Compound, Case, Method, Remark, BDE(0 K) [eV]
gas-phase dissociation SbH2(NHMe) → SbH2 + NHMe, -, r2SCAN-D4//ωB97X-D3(BJ), not checked against measurements, 2.08
vapor-phase elimination of atomic Cl from InCl₂(OH₂) to give InCl(OH₂), -, PBE0-D3(BJ)//ωB97X-D3(BJ), not checked against measurements, 2.15
the gas-phase dissociation i-C3F7I → i-C3F7 + I, parent molecule: heptafluoro-2-iodopropane, PBE0-D3(BJ)//ωB97X-D3(BJ), not checked against measurements, 2.02
vapor-phase elimination of atomic F from SiF₃ to give SiF₂, -, CCSD(T)//ωB97X-D3(BJ), not checked against measurements, 4.50
gas-phase dissociation InCl3(NHMe2) → InCl3 + HNMe2, -, B2GP-PLYP-D3(BJ)//ωB97X-D3(BJ), not checked against measurements, 1.58
vapor-phase elimination of atomic Cl from AlClBr₂ to give AlBr₂, -, PBE0-D3(BJ)//ωB97X-D3(BJ), not checked against measurements, 4.74
the gas-phase dissociation TaMe5 → TaMe4 + CH3, -, B2GP-PLYP-D3(BJ)//ωB97X-D3(BJ), not checked against measurements; a structure keeps a stray imaginary mode, 2.40
B(SiH₃)₃ → B(SiH₃)₂ + SiH₃ (gas phase), -, CCSD(T)//ωB97X-D3(BJ), not checked against measurements, 3.46
the gas-phase dissociation YOBr → YBr + O, -, r2SCAN-D4//ωB97X-D3(BJ), not checked against measurements, 7.23
the gas-phase dissociation NsBu2 → CH3CH2CH(CH3)NC(CH3)CH2CH3 + H, parent molecule: di-sec-butylaminyl radical, ωB97M-V//ωB97X-D3(BJ), not checked against measurements, 1.21
gas-phase dissociation HfCl(OMe)2 → Hf(OMe)2 + Cl, -, CCSD(T)//ωB97X-D3(BJ), not checked against measurements, 4.96
gas-phase dissociation Rh(CNMe) → Rh + CNMe, CNMe: methyl isocyanide, r2SCAN-D4//ωB97X-D3(BJ), not checked against measurements; a ground state's spin is unsure; an atom's spin-orbit lowering may be too small, 2.33